Simulation summary

SiC (space group P63/mmc, #194)
functional: DFT-PBEsol
mean density of states in a window of roughly ±0.2 eV centred on EF: 0.114 states/eV per atom
relative energy vs. the P3m1 polymorph: 711.7 meV/atom

Y4Hf3MnO14 (space group R-3m, #166)
functional: PBE+U
formation enthalpy: -3.74 eV atom⁻¹

Ga5P4As (space group R3m)
functional: DFT-PBE
cell volume per atom: 21.8 A^3/atom

Y2HfNb (space group Pmm2, #25)
functional: DFT (LDA)
remark: doubtful: it includes the strain energy of another functional's geometry
formation enthalpy: 0.26 eV atom⁻¹